Computed values

C15 Os₂La (Fd3̄m), r²SCAN geometry; HSE06 + Boltzmann transport with a constant mean free path (remark: the same calculation in r2SCAN missed its lab check); Hall carrier density at 295 K from the absolute value of the average Hall coefficient: 2.81 ×10²² cm⁻³; Hall mobility at 295 K divided by the mean free path in nm: 1.90 cm2/V·s
barium copper phosphide Ba₂Cu₃P₄ (Ibam), at the r2SCAN equilibrium geometry, lattice constants ordered c < a < b; PBEsol + Boltzmann transport with a constant mean free path (remark: the same calculation in r2SCAN missed its lab check); Hall carrier density at 295 K from the absolute value of the average Hall coefficient: 0.670 ×10²² cm⁻³; Hall mobility at 295 K divided by the mean free path in nm: 3.21 cm2/V·s
La-Ir compound LaIr₂ (Fd3̄m), r²SCAN geometry; LAK + Boltzmann transport with a constant mean free path (remark: the same calculation in r2SCAN missed its lab check); Hall carrier density at 295 K from the absolute value of the average Hall coefficient: 1.02 ×10²² cm⁻³; Hall mobility at 295 K divided by the mean free path in nm: 1.88 cm2/V·s
strontium rhodium arsenide SrRh₆As₄ (P6̄m2), r²SCAN geometry; r²SCAN + Boltzmann transport with a constant mean free path (remark: this method missed its lab check; the bands' parts of the mean Hall coefficient nearly cancel, so unequal scattering could change even its sign); Hall carrier density at 295 K from the absolute value of the average Hall coefficient: 6.68 ×10²² cm⁻³; Hall mobility at 295 K divided by the mean free path in nm: 0.495 cm2/V·s
antiperovskite TlY₃C, r²SCAN geometry; r²SCAN with spin–orbit coupling + Boltzmann transport with a constant mean free path (remark: the same calculation in r2SCAN missed its lab check; its Fermi surface is small, so slight doping could change this greatly); Hall carrier density at 295 K from the absolute value of the average Hall coefficient: 0.0358 ×10²² cm⁻³; Hall mobility at 295 K divided by the mean free path in nm: 3.15 cm2/V·s
hafnium silicon selenide (HfSiSe) (P4/nmm), r²SCAN geometry; PBEsol + Boltzmann transport with a constant mean free path (remark: the same calculation in r2SCAN missed its lab check; so anisotropic that a polycrystal's value can lie far from the mean); Hall carrier density at 295 K from the absolute value of the average Hall coefficient: 0.311 ×10²² cm⁻³; Hall mobility at 295 K divided by the mean free path in nm: 6.38 cm2/V·s
Nb₄B₃C₂ (Cmcm), at the r2SCAN equilibrium geometry, lattice constants ordered c < a < b; PBEsol + Boltzmann transport with a constant mean free path (remark: the same calculation in r2SCAN missed its lab check; so anisotropic that a polycrystal's value can lie far from the mean); Hall carrier density at 295 K from the absolute value of the average Hall coefficient: 1.30 ×10²² cm⁻³; Hall mobility at 295 K divided by the mean free path in nm: 2.26 cm2/V·s
Nb₂CS MAX phase (P6₃/mmc), r²SCAN geometry; r²SCAN + Boltzmann transport with a constant mean free path (remark: this method missed its lab check; the bands' parts of the mean Hall coefficient nearly cancel, so unequal scattering could change even its sign; so anisotropic that a polycrystal's value can lie far from the mean); Hall carrier density at 295 K from the absolute value of the average Hall coefficient: 13.9 ×10²² cm⁻³; Hall mobility at 295 K divided by the mean free path in nm: 0.382 cm2/V·s
Ca-Pd compound Ca₃Pd (Pnma), at the r2SCAN equilibrium geometry, lattice constants ordered c < a < b; PBEsol + Boltzmann transport with a constant mean free path (remark: the same calculation in r2SCAN missed its lab check; the mean Hall coefficient's sign depends on the scattering that is assumed); Hall carrier density at 295 K from the absolute value of the average Hall coefficient: 1.53 ×10²² cm⁻³; Hall mobility at 295 K divided by the mean free path in nm: 1.37 cm2/V·s
Zr-Rh-Sn compound ZrRhSn (P6̄2m), r²SCAN geometry; r²SCAN + Boltzmann transport with a constant mean free path (remark: this method missed its lab check; so anisotropic that a polycrystal's value can lie far from the mean); Hall carrier density at 295 K from the absolute value of the average Hall coefficient: 0.280 ×10²² cm⁻³; Hall mobility at 295 K divided by the mean free path in nm: 6.39 cm2/V·s
K-Mg-Sn compound K₂Mg₅Sn₃ (I4/mmm), r²SCAN geometry; r²SCAN + Boltzmann transport with a constant mean free path (remark: this method missed its lab check; the bands' parts of the mean Hall coefficient nearly cancel, so unequal scattering could change even its sign; so anisotropic that a polycrystal's value can lie far from the mean); Hall carrier density at 295 K from the absolute value of the average Hall coefficient: 0.272 ×10²² cm⁻³; Hall mobility at 295 K divided by the mean free path in nm: 3.31 cm2/V·s
filled skutterudite Os₄LaP₁₂ (Im3̄), r²SCAN geometry; r²SCAN with spin–orbit coupling + Boltzmann transport with a constant mean free path (remark: the same calculation in r2SCAN missed its lab check); Hall carrier density at 295 K from the absolute value of the average Hall coefficient: 0.638 ×10²² cm⁻³; Hall mobility at 295 K divided by the mean free path in nm: 2.34 cm2/V·s
yttrium cobalt boride YCo₂B₂ (I4/mmm), r²SCAN geometry; r²SCAN + Boltzmann transport with a constant mean free path (remark: this method missed its lab check); Hall carrier density at 295 K from the absolute value of the average Hall coefficient: 2.82 ×10²² cm⁻³; Hall mobility at 295 K divided by the mean free path in nm: 1.54 cm2/V·s
potassium nickel arsenide K₂Ni₁₂As₇ (P6̄), r²SCAN geometry; r²SCAN with spin–orbit coupling + Boltzmann transport with a constant mean free path (remark: the same calculation in r2SCAN missed its lab check; the mean Hall coefficient's sign depends on the scattering that is assumed; so anisotropic that a polycrystal's value can lie far from the mean); Hall carrier density at 295 K from the absolute value of the average Hall coefficient: 4.31 ×10²² cm⁻³; Hall mobility at 295 K divided by the mean free path in nm: 0.692 cm2/V·s
barium nickel phosphide BaNi₂P₂ (I4/mmm), r²SCAN geometry; r²SCAN + Boltzmann transport with a constant mean free path (remark: this method missed its lab check; the bands' parts of the mean Hall coefficient nearly cancel, so unequal scattering could change even its sign; so anisotropic that a polycrystal's value can lie far from the mean); Hall carrier density at 295 K from the absolute value of the average Hall coefficient: 10.8 ×10²² cm⁻³; Hall mobility at 295 K divided by the mean free path in nm: 0.552 cm2/V·s
Y-Au-Sn compound Y₂Au₂Sn (P4₂/mnm), r²SCAN geometry; r²SCAN + Boltzmann transport with a constant mean free path (remark: this method missed its lab check; the bands' parts of the mean Hall coefficient nearly cancel, so unequal scattering could change even its sign; so anisotropic that a polycrystal's value can lie far from the mean); Hall carrier density at 295 K from the absolute value of the average Hall coefficient: 2.62 ×10²² cm⁻³; Hall mobility at 295 K divided by the mean free path in nm: 0.882 cm2/V·s
cubic zirconium trialuminide, r²SCAN geometry; LAK + Boltzmann transport with a constant mean free path (remark: the same calculation in r2SCAN missed its lab check); Hall carrier density at 295 K from the absolute value of the average Hall coefficient: 2.54 ×10²² cm⁻³; Hall mobility at 295 K divided by the mean free path in nm: 2.51 cm2/V·s
Lu-Cu-In compound Lu₂Cu₂In (P4/mbm), r²SCAN geometry; r²SCAN with spin–orbit coupling + Boltzmann transport with a constant mean free path (remark: the same calculation in r2SCAN missed its lab check; so anisotropic that a polycrystal's value can lie far from the mean); Hall carrier density at 295 K from the absolute value of the average Hall coefficient: 3.67 ×10²² cm⁻³; Hall mobility at 295 K divided by the mean free path in nm: 1.34 cm2/V·s
Os4Al13 (C2/m), r2SCAN structure, axes b < c < a; LAK + Boltzmann transport with a constant mean free path (remark: the same calculation in r2SCAN missed its lab check; so anisotropic that a polycrystal's value can lie far from the mean); Hall carrier density at 295 K from the absolute value of the average Hall coefficient: 0.753 ×10²² cm⁻³; Hall mobility at 295 K divided by the mean free path in nm: 3.32 cm2/V·s
CaCu5-type Cu₅Sr, r²SCAN geometry; LAK + Boltzmann transport with a constant mean free path (remark: the same calculation in r2SCAN missed its lab check); Hall carrier density at 295 K from the absolute value of the average Hall coefficient: 5.35 ×10²² cm⁻³; Hall mobility at 295 K divided by the mean free path in nm: 1.10 cm2/V·s
Li2AuGe (F-43m), r2SCAN structure; HSE06 + Boltzmann transport with a constant mean free path (remark: the same calculation in r2SCAN missed its lab check); Hall carrier density at 295 K from the absolute value of the average Hall coefficient: 3.11 ×10²² cm⁻³; Hall mobility at 295 K divided by the mean free path in nm: 1.83 cm2/V·s
LuHCl (R3̄m), r²SCAN geometry; LAK + Boltzmann transport with a constant mean free path (remark: the same calculation in r2SCAN missed its lab check; without dispersion, so weakly bound layers or chains may lie too far apart; so anisotropic that a polycrystal's value can lie far from the mean); Hall carrier density at 295 K from the absolute value of the average Hall coefficient: 0.0875 ×10²² cm⁻³; Hall mobility at 295 K divided by the mean free path in nm: 8.02 cm2/V·s
TiAs2 (Pnnm), r2SCAN structure, axes c < a < b; r²SCAN + Boltzmann transport with a constant mean free path (remark: this method missed its lab check; so anisotropic that a polycrystal's value can lie far from the mean); Hall carrier density at 295 K from the absolute value of the average Hall coefficient: 0.387 ×10²² cm⁻³; Hall mobility at 295 K divided by the mean free path in nm: 2.64 cm2/V·s
strontium gold germanide SrAu₂Ge₂ (I4/mmm), r²SCAN geometry; HSE06 + Boltzmann transport with a constant mean free path (remark: the same calculation in r2SCAN missed its lab check); Hall carrier density at 295 K from the absolute value of the average Hall coefficient: 11.1 ×10²² cm⁻³; Hall mobility at 295 K divided by the mean free path in nm: 0.387 cm2/V·s
zirconium nickel phosphide ZrNiP₂ (P4/nmm), r²SCAN geometry; r²SCAN with spin–orbit coupling + Boltzmann transport with a constant mean free path (remark: the same calculation in r2SCAN missed its lab check; so anisotropic that a polycrystal's value can lie far from the mean); Hall carrier density at 295 K from the absolute value of the average Hall coefficient: 2.40 ×10²² cm⁻³; Hall mobility at 295 K divided by the mean free path in nm: 1.29 cm2/V·s
rhodium tin boride Rh₆Sn₄B (P6₃/mmc), r²SCAN geometry; LAK + Boltzmann transport with a constant mean free path (remark: the same calculation in r2SCAN missed its lab check; so anisotropic that a polycrystal's value can lie far from the mean); Hall carrier density at 295 K from the absolute value of the average Hall coefficient: 0.967 ×10²² cm⁻³; Hall mobility at 295 K divided by the mean free path in nm: 1.81 cm2/V·s
Y-Ru-Sn compound YRu₄Sn₆ (I4̄2m), r²SCAN geometry; HSE06 + Boltzmann transport with a constant mean free path (remark: the same calculation in r2SCAN missed its lab check); Hall carrier density at 295 K from the absolute value of the average Hall coefficient: 1.00 ×10²² cm⁻³; Hall mobility at 295 K divided by the mean free path in nm: 1.53 cm2/V·s
NbPSe (Immm), r2SCAN structure, axes a < b < c; HSE06 + Boltzmann transport with a constant mean free path (remark: the same calculation in r2SCAN missed its lab check; so anisotropic that a polycrystal's value can lie far from the mean); Hall carrier density at 295 K from the absolute value of the average Hall coefficient: 1.12 ×10²² cm⁻³; Hall mobility at 295 K divided by the mean free path in nm: 1.85 cm2/V·s
Pt-Al compound Pt₂Al (Pnma), r²SCAN meta-GGA geometry, axes labelled c, a, b from longest to shortest; HSE06 + Boltzmann transport with a constant mean free path (remark: the same calculation in r2SCAN missed its lab check); Hall carrier density at 295 K from the absolute value of the average Hall coefficient: 5.12 ×10²² cm⁻³; Hall mobility at 295 K divided by the mean free path in nm: 0.752 cm2/V·s
divanadium hydride (V₂H) (C2/m), r²SCAN meta-GGA geometry, axes labelled c, a, b from longest to shortest; LAK + Boltzmann transport with a constant mean free path (remark: the same calculation in r2SCAN missed its lab check; the lattice has imaginary phonons at 295 K in one or more functionals); Hall carrier density at 295 K from the absolute value of the average Hall coefficient: 4.10 ×10²² cm⁻³; Hall mobility at 295 K divided by the mean free path in nm: 2.16 cm2/V·s
La-Pd-Ga compound LaPdGa₆ (P4/mmm), r²SCAN geometry; PBEsol + Boltzmann transport with a constant mean free path (remark: the same calculation in r2SCAN missed its lab check; so anisotropic that a polycrystal's value can lie far from the mean); Hall carrier density at 295 K from the absolute value of the average Hall coefficient: 1.18 ×10²² cm⁻³; Hall mobility at 295 K divided by the mean free path in nm: 3.15 cm2/V·s
shandite-type Tl₂Pd₃S₂, r²SCAN geometry; LAK + Boltzmann transport with a constant mean free path (remark: the same calculation in r2SCAN missed its lab check); Hall carrier density at 295 K from the absolute value of the average Hall coefficient: 1.27 ×10²² cm⁻³; Hall mobility at 295 K divided by the mean free path in nm: 2.02 cm2/V·s